DFT (r2SCAN) gives Cu3(PF6)F6 [Im-3m] a Pugh's ratio B/G of 2.89, a P-wave velocity V_P of 6.05 km s⁻¹, a shear wave velocity of 2.94 km s⁻¹, an average sound speed v_avg of 3.31 km s⁻¹, a θ_Debye of 416 K and a minimum lattice thermal conductivity κ_min of 1.2 W/(m·K). r²SCAN+rVV10 predicts that C14H24Cu2O18 [P-1, No. 2] has a Pugh's ratio B/G of 1.81, a P-wave velocity V_P of 4.50 km s⁻¹, a shear wave velocity of 2.54 km s⁻¹, an average sound speed v_avg of 2.82 km s⁻¹, a θ_Debye of 407 K and a minimum lattice thermal conductivity κ_min of 1.2 W/(m·K). r²SCAN+U predicts that delafossite silver iron oxide [R-3m, No. 166] has a Pugh's ratio B/G of 3.65, a P-wave velocity V_P of 5.58 km s⁻¹, a shear wave velocity of 2.50 km s⁻¹, an average sound speed v_avg of 2.82 km s⁻¹, a θ_Debye of 362 K and a minimum lattice thermal conductivity κ_min of 1.1 W/(m·K). r²SCAN+rVV10 predicts that BaSrMnS3 [Pnma, No. 62] has a Pugh's ratio B/G of 1.79, a P-wave velocity V_P of 4.52 km s⁻¹, a shear wave velocity of 2.56 km s⁻¹, an average sound speed v_avg of 2.84 km s⁻¹, a θ_Debye of 289 K and a minimum lattice thermal conductivity κ_min of 0.62 W/(m·K).